We ran LAK on r2SCAN geometries on an O atom (bonded to 2 In, 1 Ga and 1 Zn; 2.81 Å from the defect) at an O vacancy holding two H (charge +2; as one H on metal and a hydroxyl; the missing O was bonded to 2 In and 1 Zn; nearest metals In at 2.0 Å, In at 2.3 Å, Zn at 2.7 Å, Ga at 3.4 Å and Ga at 3.6 Å) in amorphous InGaZnO4 (remark: such values missed their lab check; a learned potential made the glass; the structure isn't a minimum in HSE06) and found that its C_Q(¹⁷O) is 2.85 MHz.